* α-cristobalite SiO2(101) with 4.9 single silanols per nm², C atom (in a molecule with no bond to the surface; bonded to 3 H and O; one of 2 alike) of intact adsorbed SiMe2(OMe)2, coverage 0.61 per nm²: r2SCAN ΔSCF on r2SCAN+rVV10 geometries (remark: not checked against measurements) core-level C 1s binding-energy shift (relative to C bonded to 3 H and O in gaseous SiMe2(OMe)2) -0.06 eV, initial-state part of the C 1s shift (relative to C bonded to 3 H and O in gaseous SiMe2(OMe)2) 0.75 eV, final-state (screening) part of the C 1s shift (relative to C bonded to 3 H and O in gaseous SiMe2(OMe)2) -0.81 eV
* F-terminated Si(100)-(2×1) (one F per dimer atom), C atom (bonded to 3 H and N; C-N 1.47 Å; one of 3 alike) of intact adsorbed HfCp(NMe2)3, adsorption density 0.85 nm⁻²: HSE06 ΔSCF on r2SCAN+rVV10 geometries (remark: not checked against measurements; partly dissociated, with a bond stretched by over 18%; at best metastable, as a reacted form is lower) XPS C 1s chemical shift referenced to C bonded to 3 H and one N in gaseous tris(dimethylamido)cyclopentadienylhafnium 0.61 eV
* (110) surface of tungsten with a 2×1 superstructure of oxygen in threefold hollows at half-monolayer coverage, C atom (in C2H6Al; bonded to 3 H and Al; one of 2 alike) of the adsorbed product of the step AlMe3 → AlMe2* + Me*, adsorption density 0.88 nm⁻²: RPBE ΔSCF on r2SCAN+rVV10 geometries (remark: not checked against measurements; the product may have lower forms) ΔBE(C 1s) vs. C bonded to 3 H and Al in AlMe3(g) (adsorbate-free surface work function added) -1.23 eV
* bare TiN(100), C atom (bonded to 2 H, N and C; C-N 1.48 Å, C-C 1.52 Å; one of 3 alike) of intact adsorbed Hf(NEtMe)4, coverage 0.56 per nm²: r2SCAN ΔSCF on r2SCAN+rVV10 geometries (remark: not checked against measurements; the hole is probably overscreened in this small cell) core-level C 1s binding-energy shift (relative to C bonded to 2 H, N and C in gaseous Hf(NEtMe)4, after adding the adsorbate-free surface's work function) -1.35 eV, final-state (screening) part of the C 1s shift (relative to C bonded to 2 H, N and C in gaseous Hf(NEtMe)4, after adding the adsorbate-free surface's work function) -1.99 eV